Compound & Space group & Case & Functional & Remark & Full width at half maximum of the emission band at 300 K for hole capture at charge 0 [eV] \\
\hline
Li7TaO6 & R3 & Mg on Li's site, site 3a at 0 0 0 & r²SCAN with HSE06 band edges & further charges may be stable & 0.76 \\